DFT results

formula & space group & case & expt. & functional & remark & result \\
\hline
Hg$_3$STe$_2$ & C2 & - & - & HSE06 hybrid DFT & - & formation energy -0.2 eV per atom \\
Sn$_4$Ni$_2$Pd & R$\bar{3}$m & 12 GPa & - & DFT (PBEsol) & without LO-TO splitting & highest-frequency Γ mode without LO–TO splitting 262 cm-1 \\
HfNi5 & Cmmm & - & - & SevenNet-0 (machine-learned potential) & - & mean atomic volume 12 Å³/atom \\
Al$_2$GaPAs$_2$ & P3m1 & - & - & PBEsol on HSE06 bands+SOC & - & orientation-averaged electron mobility at 300 K 364.9 cm²/(V s); basal-plane electron mobility at 300 K 367.1 cm²/(V s); mobility of electrons parallel to the c axis at T = 300 K 360.5 cm²/(V s); mean electron mobility in the plane of strain at 300 K 367.1 cm²/(V s); electron mobility perpendicular to the strained plane at 300 K 360.5 cm²/(V s); hole mobility at 300 K averaged over x, y and z 354.5 cm²/(V s) \\
Rb$_2$P$_3$N$_3$ & Fmmm & - & - & DFT (PBEsol) & doubtful: the gap is so narrow that the bands may be inverted & reciprocal of the direction-averaged inverse hole effective mass 0.353 m_0 \\
IrNb & P4/mmm & - & IrNb (phase not stated): band gap 0 eV (a metal, no gap) & SCAN & - & calculated band gap 0.0 eV \\
BCT-zinc monoxide & - & +2.4% [001] uniaxial strain & unstrained ZnO (P63mc): electron mobility 190 cm²/(V s) (298 K) & PBEsol on HSE06 bands+SOC & - & orientation-averaged electron mobility at 300 K 360.8 cm²/(V s); electron mobility along the stress direction at 300 K 415.7 cm²/(V s); μ$_n$ (⊥ stress, avg., 300 K) 333.4 cm²/(V s) \\
La3Au3SbP2H3 & R3 & - & - & PBEsol+D3(BJ) & doubtful: the gap is so narrow that the bands may be inverted & reciprocal of the direction-averaged inverse hole effective mass 0.298 m_0 \\